Computed values

| Formula | Space group | Method | Energy of formation [eV per atom] |
|---|---|---|---|
| Mg<sub>2</sub>Mn<sub>12</sub>As<sub>7</sub> (magnesium manganese arsenide) | Pm, No. 6 | r2SCAN | -0.4 |
| Sc<sub>3</sub>Ru<sub>2</sub>PdSn<sub>3</sub> intermetallic | P-62m, No. 189 | r2SCAN | -0.7 |
| Ba<sub>3</sub>Y<sub>3</sub>ScTe<sub>8</sub> (barium yttrium scandium telluride) | R-3m, No. 166 | r²SCAN+rVV10 | -1.8 |
| Li<sub>4</sub>Mn<sub>3</sub>V(PO<sub>4</sub>)<sub>4</sub> | Pm, No. 6 | r²SCAN+U | -2.5 |
| Mg<sub>2</sub>Ru<sub>5</sub>GaSi<sub>2</sub> (magnesium ruthenium gallium silicide) | P4/mbm, No. 127 | r2SCAN | -0.4 |
| PbCo(PO<sub>4</sub>)<sub>2</sub> | C2/m, No. 12 | r²SCAN+U | -1.9 |
| Sr<sub>2</sub>ScP<sub>2</sub> (strontium scandium phosphide) | Ibam, No. 72 | r²SCAN+rVV10 | -1.2 |
| Ti2AuIn | Pmmn | r2SCAN | -0.4 |
| Hf<sub>4</sub>AuC<sub>2</sub>Bi | P-6m2, No. 187 | r2SCAN | -0.7 |
| YTiGe | P4/nmm | r2SCAN | -0.8 |
| Sc4CoSe | Pnma | r2SCAN | -0.7 |
| NaPa<sub>2</sub>UO<sub>8</sub> (sodium protactinium uranium oxide) | F222, No. 22 | r2SCAN | -3.6 |
| FrK<sub>2</sub>Br<sub>3</sub> (francium potassium bromide) | P-3m1, No. 164 | r²SCAN+rVV10 | -2.0 |
| Ti<sub>3</sub>Pt<sub>2</sub>Ga<sub>4</sub> intermetallic | C2/m, No. 12 | r2SCAN | -0.8 |
| Y<sub>6</sub>Pd<sub>13</sub>Ga<sub>4</sub> intermetallic | Im-3m, No. 229 | r2SCAN | -0.9 |
| RbPb<sub>2</sub>NpCl<sub>8</sub> (rubidium lead neptunium chloride) | Pmmm, No. 47 | r²SCAN+rVV10 | -1.9 |